DFT results

Compound & Symmetry & Case & Method & Remark & Density of electronic states g(E) within roughly 0.4 eV on either side of the Fermi level [states/eV per atom] \\
\hline
Ti4Ni2P3 & Amm2 & Ta substituting for Ti (site 1 of 3), 1 in 16 & r²SCAN & - & 0.531 \\
Mg-Zn compound Mg₃Zn₂ & #12 & - & HISS & - & 0.252 \\
Ta-Nb-W-Mo compound TaNbWMo & #35 & Nb_{Mo} (q = 0), 36-atom supercell & OFR2 & doubtful & 0.749 \\
LiIrPb₂O₆ (lithium iridium lead oxide) & #146 & In_{Pb} (site 2 of 2), substitution level 1/8 & vdW-DF-C09 & - & 0.382 \\